CH3NCH2/ε-TaN(10-11) (N-terminated surface) by rev-vdW-DF2 (remark: this method missed its lab check on binding energies) -> harmonic ΔG_ads at 200 °C, 10 Pa -1.89 eV, harmonic ΔG_ads at 300 °C, 10 Pa -1.61 eV, harmonic ΔG_ads at 400 °C, 10 Pa -1.34 eV
HCN on the Si-terminated (10-12) surface of TaSi2 by r2SCAN+rVV10//rev-vdW-DF2 (remark: the same calculation in rev-vdW-DF2 missed its lab check) -> E_ad (negative = bound) -2.22 eV, formation energy relative to CH4(g), NH3(g) and H2(g) 1.37 eV
reaction EtCpH* → (EtCp)* + H* on Al/Ir-terminated IrAl(110), EtCpH: 1-ethylcyclopentadiene by rev-vdW-DF2 (remark: this method missed its lab check) -> forward barrier E_a,fwd, referenced to the adsorbed reactant 1.01 eV, apparent activation barrier, referenced to the gas-phase reactant -1.08 eV
gaseous LuCl3 by PBE0-D3(BJ) -> interatomic distance between the central lutetium atom and the chlorine atom of the ligand 2.390 Å, IAO atomic charge at the Lu center 1.23 e, net Bader charge on the Lu center 2.13 e
gaseous (CF3)2CO, name: hexafluoroacetone by binary-encounter-Bethe (BEB) theory on Hartree-Fock orbitals with an ωB97M-V threshold (remark: not checked against measurements) -> electron energy E_max at peak ionization cross section 124 eV
aqueous oxidation of the Si-H bond of SiH(SiH3)2-H (a cluster model of silicon) by H2O2 with HF, 3 further explicit waters, etchant at 1 mol/L, its parts already together, one-step oxidation by DLPNO-CCSD(T)/CBS//B3LYP-D4 plus ωB97M-V/SMD solvation (remark: this method missed its lab check; B3LYP-D4 and ωB97M-V disagree, so the saddle may be misplaced) -> Gibbs free energy barrier at 25 °C (largest rise from the reactants or any preceding minimum) 147.7 kJ mol⁻¹, base-10 logarithm of the per-bond Eyring rate in s⁻¹ at 25 °C and a pre-associated etchant concentration of 1 mol L⁻¹ -13.1
transfer of one nitrogen atom from adsorbed MoN(CO)2 to the Mo/N-terminated β-Mo2N(001) surface to leave adsorbed Mo(CO)2 by rev-vdW-DF2 (remark: this method missed its lab check; the barrier may be far too high, as the path may not begin at the reactant's lowest pose) -> forward barrier E_a,fwd, referenced to the adsorbed reactant 0.78 eV
iridium vacancy in amorphous Ir45Ta55, mean over sites by DFT (r2SCAN) (remark: not checked against measurements; a learned potential made the glass; only 2 sites gave a value; sites were chosen for an easy hop of the host's atom) -> vacancy migration barrier via a neighboring Ir atom 1.06 eV
a Ga dangling bond (backed by two As and one O) with Si in place of the Ga near the interface of Al2O3 on cation-terminated In0.5Ga0.5As(001), 0.4 Å into the In0.5Ga0.5As from interface 1, the upper cation-terminated (001) face of In0.5Ga0.5As against Al2O3 by hybrid DFT (HSE06) (remark: one site in one model; a metastable level; a nearby site is lower; a lower state of another sort isn't counted; this method missed its lab check) -> E(-1/-2) − E_V, with E_V of In0.5Ga0.5As 0.42 eV
cubic boron nitride, C(i) defect by r2SCAN with HSE06 band edges (remark: a lower state may be missing; such peaks were too low in GaN) -> luminescence band maximum for radiative capture of an electron by the defect with charge +1 2.56 eV
NH2/NH-terminated β-Si3N4(0001) (6.0 NH2 nm⁻², 6.0 NH nm⁻²), band of the N-H stretch of hydrogen-bonded NH2 bonded to two Si (the lower in wavenumber of 2 such; one mode per cell) at the reacting site before the step N-MoCl4* + NH3 → N-MoCl3(NH2)* + HCl (earlier: MoCl5 binds at N-H and loses Cl as HCl; one surface proton had also moved), 1.5 nm² cell by r2SCAN+rVV10 (remark: such values missed their lab check in r2SCAN+rVV10; rough for a hydrogen-bonded group) -> Morse estimate of the anharmonic vibrational wave number 2669 cm^-1
C14 zirconium dialuminide by rev-vdW-DF2 -> ΔH_f(298 K), harmonic approximation -0.537 eV/atom
Si4O5N2 on a Si(001) substrate, Si dangling bond (backed by three Si, a model of the Pb1 centre) near the interface, 1.0 Å into the Si from interface 2, total charge +1, reaction: Si-H → bare Si + H in a nearby bond by hybrid DFT (HSE06) (remark: one path at one site in one model; the products have a lower arrangement; this method missed its lab check) -> energy of the final state relative to the neutral passivated site alone and a hole at the valence edge of Si 1.82 eV
rutile titanium dioxide in P42/mnm, Ga(Ti) defect, charge 0, spin 1/2, about C1 symmetry, nucleus: Ti with 6 O at 1.81 to 2.14 Å, 2.14 Å from the atom with the most spin by hybrid DFT (HSE06) -> isotropic HFCC of titanium-47 2.91 MHz, dipolar hyperfine constant T for ⁴⁷Ti (A∥ = a_iso + 2T) -0.18 MHz, ⁴⁷Ti quadrupolar coupling constant -20.5 MHz, asymmetry parameter of the electric-field-gradient (EFG) tensor 0.77, net unpaired spin inside the atomic Voronoi polyhedron -0.016 electrons, s-orbital spin population in the atom's PAW sphere -0.001 electrons
dissociative attachment process e + IrO2I → O + IrOI⁻ in the gas phase by r2SCAN-D4//ωB97X-D3(BJ) (remark: not checked against measurements; a ground state's spin is unsure) -> thermochemical threshold E_th(0 K) 2.90 eV
diffusion of the Sc vacancy along the Σ11 (113)[1-10] symmetric tilt grain boundary in L12 Al3Sc by RPBE (remark: not checked against measurements) -> activation energy for migration along [1-10] 2.48 eV, activation energy for migration along [33-2] 4.05 eV, migration barrier along the easiest direction, referenced to bulk -0.75 eV, migration barrier in the easiest direction minus the bulk's, plus the segregation energy -1.24 eV